Simulation summary

Calculations on hcp Ru(11-20) roughened by a two-layer-high mound of about one monolayer of its own atoms (surface cell area 80 Å²) with r2SCAN (remark: not checked against measurements) yield a fraction of reflected electrons that keep their in-plane wavevector of 0.36 and a fraction of electrons reflected into another band of 0.57.
With r2SCAN, we obtain for H-adsorbed bcc Mo(111), 1 H atom per simulation cell (surface cell area 155 Å²) (remark: not checked against measurements) a fraction of reflected electrons that keep their in-plane wavevector of 0.92 and a fraction of electrons reflected into another band of 0.47.